PdRhSc2 in P4/mmm, no. 123
functional: r²SCAN+rVV10
volume per atom: 17.0 A^3/atom

Ba2NF in R-3m, no. 166, at 8 GPa
functional: PET-OMAD-S (machine-learned potential)
volume per atom: 19.8 A^3/atom

TiCoAl in I4mm, -1% uniaxial strain along [001]
functional: DFT (PBEsol)
N(E) within ~0.2 eV of E_F: 0.948 states/eV per atom
avg. Fermi velocity v_F: 2.255 10⁵ m/s
orientationally averaged unscreened plasma frequency: 3.439 eV
intraband plasma frequency ω_p (E ∥ ab): 3.318 eV
Drude plasma energy ħω_p along the c axis: 3.670 eV
directionally averaged resistivity–mean free path product: 12.31 10⁻¹⁶ Ω m²

La6P4SeS in C2/m, no. 12
functional: SevenNet-0 (machine-learned potential)
transverse elastic wave velocity in the polycrystal: 2.363 km/s
Debye temperature from elastic constants: 260.5 K

Cu4RbS3 in P4/mmm, no. 123, on the lattice of KCu4S3
functional: DFT (r2SCAN)
remark: doubtful: the average over energy may be far from the value at the Fermi level itself, and can even change the other way
N(E) within ~0.2 eV of E_F: 0.491 states/eV per atom

CaSr3Se8 in P2, no. 3, +2.4% uniaxial strain along [001]
functional: TPSSh
calculated band gap: 1.34 eV

Cd4MgO5 in I4/m, no. 87, -1% biaxial strain in the (100) plane
functional: SevenNet-0 (machine-learned potential)
lowest zone-center optical phonon frequency (negative if imaginary): 94.58 cm-1

HgCdSe2 in P4/mmm, no. 123
functional: HSEsol
remark: without LO-TO splitting
highest phonon wavenumber at q = 0 (without LO–TO splitting): 162 cm-1

BiCu2LaO2Se2 in P4mm, no. 99, +1% biaxial strain in the (100) plane
functional: LC-ωPBE
calculated band gap: 5.34 eV

Hg4S3Se in Pmn21
functional: M06-2X
calculated band gap: 2.77 eV

CuIrSc2 in Fm-3m, no. 225, +1.6% biaxial strain in the (110) plane
functional: MACE-MPA-0 (machine-learned potential)
elastic strain energy: 4.817 meV/atom
avg. in-plane stress (+ = tension): 2.750 GPa

ZnGePAs in R3m, at 4 GPa
functional: DFT (PBEsol)
lowest zone-center optical phonon frequency (negative if imaginary): 59.41 cm-1